Formula & Symmetry & System & Functional & Remark & Result \\
\hline
PdSr₃Ba & Pm3̄m & neutral O interstitial, supercell size: 35 atoms & DFT-PBEsol & - & average DOS within approximately ±0.4 eV of the Fermi level 0.829 states/eV per atom \\
Ga2Al3N4P & R3m & neutral Al vacancy (site 2 of 3), 30-atom cell & DFT-HSE06 & - & average DOS within approximately ±0.4 eV of the Fermi level 0.054 states/eV per atom \\
ZnHgBe₂S₄(010) surface & Cm & 9.2 Å thick film & r2SCAN-L & - & theoretical electronic band gap 2.34 eV \\
In₈IrLa₂ & Cmmm & Zr-on-La substitution, 1 out of 6 & DFT-r2SCAN & - & a-axis length 6.632 angstrom; lattice constant b 6.666 angstrom; c lattice constant 12.28 angstrom; ⟨d⟩ from the doped site to its 13 NNs 3.275 angstrom; volumetric strain based on volume per atom -2.239 % \\
Al₁₀Zn₄TiZr & P1̄ & - & DFT-PBEsol & - & atomic volume 16.2 A^3/atom \\
TaTiSe₄ & P1̄ & - & DFT (LDA) & - & average DOS within approximately ±0.4 eV of the Fermi level 0.509 states/eV per atom \\
Al₃MoW₂N₆ & P3m1 & neutral Al vacancy (site 2 of 3), supercell size: 48 atoms & DFT-PBEsol & - & average nearest-neighbor outward relaxation at the defect site 0.234 angstrom; largest atomic shift in the host crystal 0.626 angstrom \\
pyrochlore Pb2Ta2O7 & Fd-3m & - & DFT-HSE06 & - & theoretical electronic band gap 2.54 eV \\
VHf₆As₂ & P31m & Nb-on-Hf substitution (12-fold site), 1 out of 18 & optB88-vdW & doubtful: it includes the strain energy of another functional's geometry & ΔE_sub 0.02 eV \\
AgAu₆Zr & C2/m & - & DFT-HSE06 & - & average DOS within approximately ±0.4 eV of the Fermi level 0.320 states/eV per atom \\
V₂ZnO₄ & P3m1 & neutral native O interstitial, supercell size: 42 atoms & HSE12 & - & total spin moment m_s of the cell 22 μB; largest on-site spin moment 1.668 μB \\
Hf₂Se₃Te & Pm & sheet, 1 ML & r2SCAN+D3(BJ) & - & ΔE_f -1.32 eV atom⁻¹ \\
CoLaC(010) surface & P2₁/c & 6.2 Å thick film & r2SCAN+rVV10 & - & IP 2.52 eV \\
Hg₄CdS₂Se₃(100) surface & Imm2 & 8.5 Å thick film & r2SCAN+D3(BJ) & - & conduction band minimum below the vacuum level 4.73 eV \\
NiMnSe₃(0001) surface & R3̄ & 10.5 Å thick film & DFT-PBEsol & - & average DOS within approximately ±0.2 eV of the Fermi level 0.655 states/eV per atom; spin polarization near the Fermi level -25.99 %; largest on-site spin moment 2.699 μB \\
Mg2Si & Pnma & Sn substituting for Si, 1 in 16 & r2SCAN+SOC & doubtful: it includes the strain energy of another functional's geometry & ΔE_sub -0.04 eV \\
Ge₅Si₄C & Imm2 & neutral Si-on-Ge antisite (site 2 of 5), 50-atom supercell, referenced to the pure elements & DFT-HSE06 & doubtful: it includes the strain energy of another functional's geometry & formation energy -0.08 eV \\
TiMoNi2Al4 & Pmm2 & neutral Mo-on-Ti antisite, 32-atom cell & SG4 & - & average DOS within approximately ±0.4 eV of the Fermi level 0.609 states/eV per atom \\
CsRbNbVN4 & F-43m & - & DFT-PBEsol & - & bulk modulus K 106 GPa \\
TiWN2 & P3m1 & neutral N vacancy (next to 4 W), 32-atom cell & rev-vdW-DF2 & - & average DOS within approximately ±0.4 eV of the Fermi level 0.513 states/eV per atom \\
Mg3Zn4Se7 & R3m & - & r2SCAN+rVV10 & - & theoretical widest band gap in the vicinity of the Fermi level 2.102 eV; theoretical energy gap between occupied and unoccupied states 2.102 eV \\
Sc5TeSe5 & P-1 & Cl substituting for Se (site 3 of 3), 1 in 15 & DFT-HSE06 & - & average DOS within approximately ±0.4 eV of the Fermi level 0.369 states/eV per atom \\
CdNiC2O6 & R-3 & Co substituting for Ni, 1 in 7 & LDA+U & - & total spin moment m_s of the cell 15 μB; largest on-site spin moment 2.690 μB \\
In5SbP2S3 & Pmm2 & - & DFT-r2SCAN & - & absorption edge at α = 10 μm⁻¹ 2.456 eV; reflectivity R(λ = 589 nm) 28.02 %; refractive index n (λ = 589 nm) 3.217; 589 nm extinction coefficient 0.306; refractive index n (λ = 193 nm) 1.514; 193 nm extinction coefficient 2.093 \\
Y2O2BrI & P4mm & - & HSE06+D3 & - & theoretical minimum vertical band gap 4.823 eV; orientationally averaged effective hole mass (harmonic average) 0.680 mₑ \\
Ag₂Pt₄Se₇S & P1 & dopant pair: middle & DFT-r2SCAN & - & average DOS within approximately ±0.4 eV of the Fermi level 0.466 states/eV per atom; defect pairing energy (negative when pairing is favourable) 0.003 eV \\
Ba₃Sb₂P & P6̄2m & Sn-on-Sb substitution, 25% Sn-doped & PBEsol+D3 & doubtful: the moment doesn't fit the electron count, so bands are partly filled on this k-mesh & total spin moment m_s of the cell 0.849 μB; largest on-site spin moment 0.114 μB \\
CrCo2Zn2 & I4/mmm & - & r2SCAN+rVV10 & - & average DOS within approximately ±0.4 eV of the Fermi level 0.673 states/eV per atom \\
Zr4GaSnC2 & P-6m2 & (11-20) surface, 8.3 Å film & HSE12s & - & average DOS within approximately ±0.2 eV of the Fermi level 0.489 states/eV per atom \\
Hg₂STe & I4̄2d & Se-on-S substitution, 1 out of 8 & r2SCAN+D3(BJ)-ATM & - & ΔE_sub 0.02 eV \\
In₂MgAs₂(101̄0) surface & P6₃/mmc & 10.5 Å thick film & DFT-PBEsol & - & γ_surf 0.97 J/m² \\
LuOBr & R3̄m & sheet, 1 ML & HSE06+D3 & - & IP 7.98 eV \\